Computed values

- MnV$_{3}$Ti$_{2}$ (space group R$\bar{3}$m, no. 166): DFT-r2SCAN width of hyperbolic range 0.00 eV, mean interband ε2 from 800 to 2500 nm 48
- Al$_{3}$Zn$_{2}$Mg (space group Immm, no. 71): DFT-r2SCAN width of hyperbolic range 0.00 eV, mean interband ε2 from 800 to 2500 nm 53
- Zn$_{4}$Mg$_{2}$Y (space group Immm, no. 71): DFT-r2SCAN width of hyperbolic range 0.00 eV, mean interband ε2 from 800 to 2500 nm 50
- NiYbGe$_{2}$ (space group Immm, no. 71): DFT-r2SCAN width of hyperbolic range 0.00 eV, mean interband ε2 from 800 to 2500 nm 39
- Hf$_{2}$CTe (space group R3m, no. 160): DFT-r2SCAN width of hyperbolic range 0.00 eV, mean interband ε2 from 800 to 2500 nm 24
- GaIrLaCa (space group Amm2, no. 38): DFT-r2SCAN width of hyperbolic range 0.00 eV, mean interband ε2 from 800 to 2500 nm 37
- Zn$_{4}$AuNi$_{2}$ (space group I4/mmm, no. 139): DFT-r2SCAN width of hyperbolic range 0.00 eV, mean interband ε2 from 800 to 2500 nm 33
- AlZrSc (space group P4/nmm, no. 129): DFT-r2SCAN width of hyperbolic range 0.00 eV, mean interband ε2 from 800 to 2500 nm 41
- Rh$_{2}$Co$_{3}$Ca$_{2}$B$_{4}$ (space group Fmmm, no. 69): DFT-r2SCAN width of hyperbolic range 0.00 eV, mean interband ε2 from 800 to 2500 nm 28
- Zn$_{3}$CuPt$_{2}$ (space group P$\bar{3}$m1, no. 164): DFT-r2SCAN width of hyperbolic range 0.00 eV, mean interband ε2 from 800 to 2500 nm 43
- Rh$_{2}$Sr$_{3}$Sb$_{4}$ (space group C2/m, no. 12): r2SCAN+rVV10 width of hyperbolic range 0.00 eV, mean interband ε2 from 800 to 2500 nm 25
- In$_{2}$Nb$_{4}$Ta$_{5}$ (space group C2/m, no. 12): DFT-r2SCAN width of hyperbolic range 0.00 eV, mean interband ε2 from 800 to 2500 nm 50